DFT results

## PbAl<sub>2</sub>ZrO<sub>6</sub> in I-42m
PBE results
density: 6.994 g/cm³
average nearest-neighbor distance: 2.013 angstrom
a-axis lattice constant: 5.287 angstrom
unit-cell parameter c: 7.617 angstrom
Pb-site bond length averaged over the 20 nearest neighbours: 2.921 angstrom

## Zr6CuZn in Pm-3
SevenNet-0 (machine-learned potential) results
remark: without LO-TO splitting
highest Γ-point phonon frequency: 183 cm-1

## K5AgTe3 in P-62m
SevenNet-l3i5 (machine-learned potential) results
B<sub>0</sub>: 7 GPa

## ScInAlN3 in Cm
WC results
calculated E<sub>g</sub>^dir: 1.767 eV

## ZrNbW2N4 in Pmm2, -1.5% biaxial strain in the (001) plane
PET-OMat-S (machine-learned potential) results
E(ε) − E(0): 8.778 meV atom⁻¹
mean biaxial stress (tension positive): -8.768 GPa

## Nb<sub>3</sub>W<sub>3</sub>Al<sub>2</sub> in R32
PET-OMAD-S (machine-learned potential) results
E<sub>f</sub>: -0.1 eV atom⁻¹

## HfZr3Se8 in P-43m
PBEsol results
calculated energy gap: 0.4 eV

## CoPt<sub>2</sub>Ni in Cmmm, biaxially strained by +1% in the (010) plane
LDA results
net magnetic moment μ: 0.8 μB/atom

## wurtzite AlP in P63mc, +1% biaxial strain in the (0001) plane
PBEsol results
ε<sub>s</sub>: 11
experiment: unstrained AlP (zincblende, F-43m): static permittivity = 9.8 (298 K)

## CdSc2O4 in I-4, at 4 GPa
PBEsol results
remark: doubtful
hole effective mass (harmonic mean over directions): 3.150 mₑ

## RuPtAgAl in P-43m
PBEsol results
electronic DOS in a window of about ±0.4 eV centered on the Fermi energy: 0.804 states/eV per atom
spin polarization near E<sub>F</sub>: -8.33 %
ΔE vs. F-43m order: 6.363 meV atom⁻¹

## PbMg<sub>2</sub>SeTe<sub>2</sub> in Imm2
r2SCAN results
electron effective mass m*: 0.57 mₑ

## YScO3 in R-3
LDA results
calculated E<sub>g</sub>^dir: 4.591 eV

## AuFeHf2F11 in C2/m
PBE+U results
atomic volume: 16 Å³ per atom

## InBi in Pmmn
vdW-DF2 results
total density of states (TDOS) at E<sub>F</sub>: 0.566 states/eV per atom
avg. Fermi velocity v<sub>F</sub>: 8.643 10⁵ m/s

## AgCuAu2Sn2 in Immm
revTPSS results
calculated energy gap: 0.0 eV

## Zn<sub>2</sub>SO<sub>4</sub> in P2/c, biaxially strained by +0.75% in the (001) plane
PBE+D3(BJ) results
maximum distance from O to its first-shell neighbors: 1.510 angstrom
out-of-plane strain normal to (001): -0.715 %

## RuRhAl<sub>2</sub> in P4/mmm
PBEsol results
a-axis lattice constant: 4.197 angstrom
unit-cell parameter c: 2.979 angstrom
density: 8.163 g/cm³
average nearest-neighbor distance: 2.573 angstrom

## LiAuO in Fddd, -1.5% [100] uniaxial strain
PBE results
atomic volume: 13 Å³ per atom

## YSc<sub>2</sub>GaN<sub>4</sub> in R3m, R3m configuration, 30% heteroatomic pairs
PBE results
atomic volume: 12 Å³ per atom

## ordered Ga<sub>0.5</sub>Al<sub>0.5</sub>P in P-4m2, P = 4.5 GPa
LDA results
atomic volume: 19 Å³ per atom

## FeMnPdNi in Pmmm
PBE results
electronic DOS in a window of about ±0.2 eV centered on the Fermi energy: 1.045 states/eV per atom
avg. Fermi velocity v<sub>F</sub>: 3.086 10⁵ m/s
spin polarization near E<sub>F</sub>: -56.82 %
highest spin magnetic moment among all atomic sites: 3.499 Bohr magnetons

## In<sub>4</sub>Te<sub>2</sub>SeS in Fmm2, P = 4 GPa
PBEsol results
atomic volume: 25 Å³ per atom

## KAg<sub>2</sub>BN<sub>2</sub> in I4/mmm
r2SCAN results
remark: doubtful
electronic DOS in a window of about ±0.2 eV centered on the Fermi energy: 0.035 states/eV per atom

## ordered Sc<sub>0.5</sub>In<sub>0.5</sub>N in P-1
PET-MAD-S 1.6 (machine-learned potential) results
E<sub>f</sub>: -1.1 eV atom⁻¹

## beta-Ge<sub>3</sub>N<sub>4</sub>
BLYP results
remark: doubtful
hole effective mass (harmonic mean over directions): 5.958 mₑ

## Rb<sub>2</sub>AgInF<sub>6</sub> in Fm-3m
r2SCAN results
calculated E<sub>g</sub>^dir: 2.230 eV

## In5BN6 in P31m
r2SCAN results
electron effective mass m*: 0.06 mₑ

## TiCoRu3Si10 in R3m
AM05 results
remark: doubtful: it includes the strain energy of another functional's geometry
E<sub>f</sub>: -0.4 eV atom⁻¹

## Ba<sub>2</sub>ZrTiSe<sub>6</sub> in Pmm2
PET-MAD-S 1.6 (machine-learned potential) results
E<sub>f</sub>: -1.8 eV atom⁻¹

## CdMg<sub>2</sub>ZnS<sub>3</sub>Se in Cm, biaxially strained by -2.4% in the (001) plane
r2SCAN results
electron effective mass m*: 0.22 mₑ

## Sc<sub>2</sub>GaAl<sub>2</sub>Sb<sub>5</sub> in Imm2
PBEsol results
hole effective mass (harmonic mean over directions): 0.342 mₑ